Bi₂Pb₃Sb₄Te₁₂, freestanding sheet by DFT (PBEsol) (remark: doubtful: the cell and its end members may not have kept one structure) → energy of mixing from PbBi2Te4 and PbSb2Te4 as such sheets -0.621 meV/atom